We ran r2SCAN+rVV10 on a Br atom (no bond to the surface; accepting 2 H bonds from O) of reacted HBr (split into Br (with no bond to the surface) and H (on O)) on hydroxylated (001) surface of anatase TiO2 with 4.7 terminal OH groups per nm² (adsorption density 0.78 nm⁻²) (remark: the real surface's full reconstruction is left out; other products may be lower) and found that its smallest hydrogen–acceptor separation in hydrogen bonds donated to this atom by oxygen is 1.86 angstrom and its z coordinate relative to the highest non-hydrogen atom of the slab without adsorbate is 2.1 angstrom.

We ran LAK on r2SCAN geometries on an O atom (bonded to 1 In and 3 Zn; 3.14 Å from the defect) at interstitial H (charge +1; as a hydroxyl; nearest metals Zn at 2.5 Å, In at 2.6 Å, In at 2.6 Å, In at 3.3 Å and Zn at 3.4 Å) in amorphous multicomponent oxide with In, Ga and Zn cations in a mole ratio of 4:1:1 (remark: such values missed their lab check; a learned potential made the glass) and found that its electric quadrupole coupling constant C_Q of the O-17 nucleus is 1.77 MHz.